Calculated properties

With DFT-HSE06, we obtain for a Bi-on-Cd substitution (Bi_Cd) in tetragonal silver cadmium aluminum oxide AgCd2AlO4 (I-42m) (substitution level 1/8) a theoretical maximum bandgap in the neighbourhood of the Fermi energy of 1.918 eV and a theoretical energy separation between the highest filled and lowest empty states of 0.000 eV.